compound & symmetry & system & functional & remark & result \\
\hline
TlKIn2O2 & Cm & at 2 GPa & r2SCAN meta-GGA & - & maximum first-shell bond length around thallium 3.722 Å; volumetric strain -6.523 % \\
Tl$_{3}$Ti$_{2}$ & Fdd2 & +3.6% shear strain between [001] and [010] & r2SCAN meta-GGA & doubtful & maximum first-shell bond length around thallium 3.455 Å \\
TlKO & C2/m & -1.2% uniaxial strain along [010] & DFT (PBEsol) & - & maximum first-shell bond length around thallium 2.413 Å; ⟨ε$_{⊥}$⟩ 0.295 % \\